First-principles data

orthorhombic OsOF5 (Pnma) was studied in r2SCAN+rVV10 shifted to the HSE06 gap, where its onset of direct absorption at 1 per μm equals 2.88 eV, its calculated onset above band gap equals 0.14 eV, its onset of direct absorption at 10 per μm equals 5.28 eV, its direct absorption at 589 nm equals 0.00 per μm and its efficiency of an ideal solar cell 0.5 μm thick by direct absorption equals 3.7 %.

monoclinic Rb2Ag4S3 (C2/m) was studied in r2SCAN, where its elastic constant (C46) equals -1.4 GPa.

Within r2SCAN, monoclinic LaPtAu (C2/m) is found to have an electrons per atom (filled shells, Au 5d) of 9.6 and a band centre from the Fermi level (filled shells, Au 5d) of -4.56 eV.

Within r2SCAN+U, tetragonal Li2NiZrO4 (I-4m2) is found to have a volume of 9.6 Å³/atom.

La2Nb3Si4 (P21/c) was studied in r2SCAN, where its permittivity at 633 nm (ε1) equals 5.7 and its permittivity at 633 nm (ε2) equals 19.

orthorhombic ordered Ga0.25Al0.75 (Pmmm) was studied in r2SCAN, where its elastic constant (C44) equals 27.9 GPa, its elastic constant (C55) equals 19.5 GPa and its elastic constant (C66) equals 30.9 GPa.

Within r2SCAN, orthorhombic ordered Mg2.5Zn2.5Pd (Immm) is found to have a nearest neighbours (Zn–Zn) of 2.42 Å, a nearest neighbours (Pd–Zn) of 2.52 Å and a nearest neighbours (Mg–Pd) of 2.74 Å.

Within r2SCAN+U shifted to the HSE06 gap, monoclinic Mg4Mn5Te3O18 (C2/c) is found to have a calculated onset above band gap of 0.72 eV, an onset of direct absorption at 10 per μm of 4.78 eV, a direct absorption at 589 nm of 0.00 per μm and an efficiency of an ideal solar cell 0.5 μm thick by direct absorption of 3.4 %.

Within r2SCAN, tetragonal La2PdAu3Ga4 (P-4m2) (remark: metallic, and in good metals electrons carry most of the heat) is found to have a bulk over shear modulus of 3.31, a longitudinal sound speed of 3.77 km/s, a transverse sound speed of 1.75 km/s, a mean sound speed of 1.97 km/s, a Debye temperature of 214 K and a minimum lattice thermal conductivity of 0.54 W/(m K).

monoclinic PSe3Cl (P21) was studied in r2SCAN+rVV10, where its nearest neighbours (P–Cl) equals 2.06 Å and its nearest neighbours (P–Se) equals 2.07 Å.

Within r2SCAN, trigonal AgNb(AsO4)2 (P-3m1) is found to have a mean electron mass of 1.10 m_e.

Within r2SCAN, orthorhombic SmNiGa4 (Cmcm) is found to have a mean Bader basin volume (Sm) of 18.4 Å³, a mean Bader basin volume (Ni) of 14.6 Å³ and a mean Bader basin volume (Ga) of 17.6 Å³.

Within r2SCAN, cubic FeRh7 (Fm-3m) is found to have a mean interband ε2 from 800 to 2500 nm of 86.

tetragonal SmRe4Si2 (P42/mnm) was studied in r2SCAN, where its wavelength (dip in reflectance) equals 580 nm and its reflectance (dip in reflectance) equals 48 %.

Within r2SCAN+rVV10, triclinic AuPSe4 (P-1) is found to have a mean Bader charge (Au) of 0.19 e, a mean Bader charge (P) of 0.53 e and a mean Bader charge (Se) of -0.18 e.

InGa2SnS6 (C2/c) was studied in HSE06, where its calculated band gap equals 0.00 eV.

trigonal ordered W0.5Mo0.5TeSe (P-3m1) was studied in r2SCAN+rVV10, where its gap slope with pressure equals 32.7 meV/GPa, its calculated gap slope with log volume equals -1.20 eV, its calculated least direct gap slope with log volume equals -1.23 eV and its hydrostatic bulk modulus equals 36.6 GPa.

SrEu(CN2)I2 (Cm) was studied in r2SCAN, where its site moments (Eu) equals 6.79 μB.

Within r2SCAN, tetragonal TaNi3Zn2 (P4/mmm) is found to have a quadrupole coupling size (Zn) of 0.251 MHz and a highest NQR line (Zn) of 0.075 MHz.

Within r2SCAN+rVV10, monoclinic Ba8PdGa2 (C2/m) is found to have a plasma frequency of 1.38 eV, a rms Fermi velocity of 2.43 ×10⁵ m/s, a resistivity times mean free path of 69.5 ×10⁻¹⁶ Ω m², a lowest plasma frequency of 0.82 eV, a highest plasma frequency of 1.95 eV and a resistivity times mean free path along best axis of 39.8 ×10⁻¹⁶ Ω m².

Within r2SCAN, Hf4AlGe (P4/mcc) is found to have a states at the Fermi level per eV per atom of its element (Hf 5d) of 0.73, a states at the Fermi level per eV per atom of its element (Al 3p) of 0.32, a states at the Fermi level per eV per atom of its element (Ge 4s) of 0.014 and a states at the Fermi level per eV per atom of its element (Ge 4p) of 0.15.

Within r2SCAN+rVV10, monoclinic Ca6Ge2NS (P21/c) is found to have a net moment of 0.08 μB/atom.

Within r2SCAN, orthorhombic MgHf5Rh6 (Immm) is found to have a colour CIELAB (L*) of 68, a colour CIELAB (a*) of 9, a colour CIELAB (b*) of 3 and a colour CIELAB (C*) of 9.

triclinic Cu13Ga2 (P-1) was studied in r2SCAN, where its calculated band gap equals 0.00 eV.

orthorhombic ErNiGe2 (Cmcm) was studied in r2SCAN, where its electrons per atom (filled shells, Ge 4p) equals 2.9 and its band centre from the Fermi level (filled shells, Ge 4p) equals -3.83 eV.

rhombohedral CdReF6 (R-3) was studied in r2SCAN, where its mean Bader charge (Cd) equals 1.57 e, its mean Bader charge (Re) equals 2.57 e and its mean Bader charge (F) equals -0.69 e.

monoclinic ordered ZnSnSb0.5P1.5 (C2) was studied in r2SCAN+rVV10, where its bulk modulus equals 68 GPa.

Within r2SCAN, PbZr3O4F6 (Fm-3m) is found to have an elastic constant (C11) of 260 GPa, an elastic constant (C12) of 132 GPa and an elastic constant (C44) of 80.3 GPa.

trigonal Mg6Ag10Zn (P-31m) was studied in r2SCAN, where its unscreened plasma energy of free electrons equals 7.05 eV, its least unscreened plasma energy over polarisations equals 6.93 eV, its lowest plasmon equals 7.96 eV, its plasmonic quality −ε1/ε2 at 633 nm equals 1.7, its sunlight absorbed by an opaque piece equals 15 % and its daylight through a 10 nm film equals 32 %.

Within r2SCAN+rVV10, monoclinic RaCaBr4 (P2/c) is found to have an electron density of states mass of 0.35 m_e, an effective density of conduction states at 300 K of 5.1e+18 per cm³, a distance to the next conduction band of 0.54 eV, a hole mass of 3.8 m_e, a hole density of states mass of 5.5 m_e and an effective density of valence states at 300 K of 3.2e+20 per cm³.

Within r2SCAN+rVV10, tetragonal Rb2PuBr6 (P4/mnc) is found to have a calculated band gap of 0.93 eV.

Within r2SCAN, cubic Hg2Os2O7 (Fd-3m) is found to have a states at the Fermi level per eV per atom of its element (Hg 5d) of 0.015, a states at the Fermi level per eV per atom of its element (Os 5d) of 0.28 and a states at the Fermi level per eV per atom of its element (O 2p) of 0.080.